Task: estimate the DFT-r2SCAN result for InNb₄S₈ (space group F-43m).
Answer: In 5s electron count per atom (filled states) 1.0, occupied In 5s band center relative to the Fermi level -7.76 eV, In 5p electron count per atom (filled states) 1.5, Nb 4d electron count per atom (filled states) 4.0, S 3p electron count per atom (filled states) 4.5 and occupied S 3p band center relative to the Fermi level -3.99 eV

Q: What does DFT-r2SCAN give for MnAgAuGa (space group P-4m2)?
A: The plasma energy ħω_p is 4.73 eV, the rms band velocity at the Fermi level is 7.76 ×10⁵ m/s, the ρ_0λ product is 18.0 ×10⁻¹⁶ Ω m², the minimum plasma frequency is 2.40 eV, the max. plasma freq. is 5.54 eV and the resistivity scaling figure of merit ρλ for the best axis is 13.5 ×10⁻¹⁶ Ω m².

Task: estimate the DFT-r2SCAN result for uranium monoarsenide (UAs) (space group R-3m).
Answer: abs. cross section per particle volume (small sphere in water, 400–700 nm) 12 μm²/μm³ and abs. cross section per particle volume (small sphere in water, 700–1350 nm) 8.5 μm²/μm³

Q: What does DFT-HSE06 give for La₂MgO₂Se₂ (space group P-4m2)?
A: The computed E_gap is 3.6 eV.

Q: What does DFT-r2SCAN give for Cd₃IO₆ (space group R-3)?
A: The Cd-site V_zz is 9.47 ×10²¹ V/m² and the Cd quadrupolar asymmetry parameter η_Q is 0.88.

Q: What does r2SCAN+U give for La₂CuRuO₆ (space group P-1)?
A: The average spin moment per Cu atom including induced moments is 1 μB and the average spin moment per Ru atom including induced moments is 2 μB.

Task: estimate the r2SCAN+U result for Zn₃MnF₈ (space group Cm).
Answer: E_hull 69 meV/atom and calculated density 4.03 g cm⁻³

Q: What does DFT-r2SCAN give for La₅CoAg (space group C2/c)?
A: The La 5d PDOS at E_F (states/eV/La atom) is 0.87, the La 4f PDOS at E_F (states/eV/La atom) is 0.093, the Co 3d PDOS at E_F (states/eV/Co atom) is 0.41 and the Ag 4d PDOS at E_F (states/eV/Ag atom) is 0.056.

Task: estimate the r2SCAN shifted to the HSE06 gap result for Cu₂(SeO₃)₂·H₂O (space group P2₁/c).
Answer: index of refraction at 589 nm along a principal axis tilted 32° from a 1.84, n_b(589 nm) 1.89 and refractive index (589 nm, 11° from c) 1.98

Task: estimate the DFT-r2SCAN result for Fe₃Rh₂ (space group I4/mmm).
Answer: lightness (L*) 80, CIELAB a* (+ red, − green) 0.00, CIELAB yellow-blue coordinate b* -2 and CIELAB chroma C* 2

Q: What does DFT-r2SCAN give for VWB2 (space group Pmc21)?
A: The V 3d PDOS at E_F (states/eV/V atom) is 1.02, the W 5d PDOS at E_F (states/eV/W atom) is 0.53 and the B 2p PDOS at E_F (states/eV/B atom) is 0.080.

Q: What does DFT-r2SCAN give for Nb₂CoPt (space group P4/mmm)?
A: The plasma energy ħω_p is 5.73 eV, the rms band velocity at the Fermi level is 4.83 ×10⁵ m/s, the ρ_0λ product is 8.00 ×10⁻¹⁶ Ω m², the minimum plasma frequency is 5.04 eV, the max. plasma freq. is 6.04 eV and the resistivity scaling figure of merit ρλ for the best axis is 6.82 ×10⁻¹⁶ Ω m².

Q: What does DFT-r2SCAN give for Nb₂Ni₃Ir₃ (space group Pmmm)?
A: The shortest Ni–Ir distance is 2.62 Å and the shortest Nb–Ni distance is 2.64 Å.

Q: What does r2SCAN+SOC give for Bi₃InS₆ (space group P2₁/m)?
A: The SOC-induced valence-band spin splitting is 0.00 meV, the valence-band spin-splitting strength α_v is 0.00 eV Å, the conduction-band spin splitting Δ_c is 0.00 meV and the spin-splitting strength α in the conduction band is 0.00 eV Å.

Task: estimate the r2SCAN+rVV10 result for SrSe₃ (space group Pc).
Answer: VB1–VB2 splitting 0.50 eV

Q: What does DFT-r2SCAN give for V₈Al (space group I4/mmm)?
A: The rigidity modulus is 54.0 GPa, the Young's modulus is 144 GPa, the Poisson coefficient is 0.33, the calculated density is 5.84 g cm⁻³, the bulk modulus −V(∂P/∂V) is 140 GPa and the universal anisotropy index (5G_V/G_R + K_V/K_R − 6) is 0.10.